optB88-vdW gives ordered Mg0.5Cd0.5Te (110) (Pmn21) (11.9 Å thick layer) an E_vac − E_VBM of 5.70 eV.
r²SCAN+rVV10 predicts that the (100) surface of Cu2GeS3 (Cmc21) (11.0 Å film) has an E_vac − E_VBM of 5.11 eV.
vdW-DF3-opt2 predicts that Al5NAs4 (010) (Cm) (3.8 Å thick layer) has an E_vac − E_VBM of 5.73 eV.
r2SCAN meta-GGA predicts that a (010)-oriented film of LuYO4 (with a thickness of about 7 Å, orientation given in the ordered crystal's own axes) has an E_vac − E_VBM of 4.44 eV.
r2SCAN meta-GGA predicts that the (11-20) surface of Cd2SSe (P3m1) (6.3 Å film) has an E_vac − E_VBM of 6.18 eV.
r2SCAN meta-GGA gives CaZnTeO5 (010) (C2/c) (9.2 Å thick layer) an E_vac − E_VBM of 6.42 eV.
r²SCAN+D4 predicts that TeO2 (010) (Fdd2) (7.9 Å thick layer) has an E_vac − E_VBM of 6.43 eV.
HSE06 hybrid DFT predicts that the (010) surface of Ga2SSe2 (Cm) (11.3 Å film) has an E_vac − E_VBM of 6.62 eV.
r2SCAN meta-GGA gives MgLa2HfO6 (11-20) (R-3) (8.6 Å thick layer) an E_vac − E_VBM of 5.97 eV.
vdW-DF2 predicts that K2S2O5 (010) (P21/m) (9.2 Å thick layer) has an E_vac − E_VBM of 6.17 eV.
HSE06 hybrid DFT gives NiWO4 (001) (P21/c) (7.5 Å thick layer) (remark: doubtful: the cell's symmetry or starting geometry may have kept it from a lower structure) an E_vac − E_VBM of 7.86 eV.
DFT (PBEsol) predicts that the (101) surface of ScCuOS (P4/nmm) (6.6 Å film) has an E_vac − E_VBM of 4.26 eV.
HSE06 hybrid DFT gives the (10-10) surface of Ge2Si (P-3m1) (6.8 Å film, hydrogen-capped) an E_vac − E_VBM of 5.13 eV.
HSE06 hybrid DFT predicts that ordered AlP0.5As0.5 (100) (Pca21) (10.2 Å thick layer) has an E_vac − E_VBM of 6.01 eV.
HSE06 hybrid DFT predicts that the (100) surface of Cu2GeSe2Te (Imm2) (8.1 Å film) (remark: doubtful: this k-mesh is coarse for a metal) has an E_vac − E_VBM of 5.41 eV.
r2SCAN meta-GGA gives AgZn2GaO4 (100) (I-42m) (12.0 Å thick layer) an E_vac − E_VBM of 6.97 eV.
r²SCAN+rVV10 predicts that a 2D slab of AuTlBr4 (C2/m) (N = 2 layers) has an E_vac − E_VBM of 6.91 eV.
DFT-LDA predicts that LiCl (101) (P42/mnm) (10.1 Å thick layer) has an E_vac − E_VBM of 7.59 eV.
r²SCAN+D3(BJ)-ATM predicts that BiAlTe3 (001) (P21/m) (21.4 Å thick layer) has an E_vac − E_VBM of 4.24 eV.
r²SCAN+rVV10 gives S(Cl) in a sheet of CoO8Cl2 (1 of 6 replaced) (remark: doubtful) an E_vac − E_VBM of 7.66 eV.
HSE06@PBE gives Li2HCl (11-20) (R-3m) (15.0 Å thick layer) an E_vac − E_VBM of 6.24 eV.
HSE06 hybrid DFT predicts that neutral Se(S) (site 1 of 9) in a sheet of ordered W0.4Mo0.6S1.8Se0.2 (supercell of 30 atoms) (remark: doubtful) has an E_vac − E_VBM of 6.02 eV.
sX-LDA predicts that CsAcSSe (11-20) (R3m) (4.5 Å thick layer) has an E_vac − E_VBM of 5.13 eV.
DFT-LDA gives the (110) surface of CdHgS2 (I-42d) (8.3 Å film) an E_vac − E_VBM of 5.97 eV.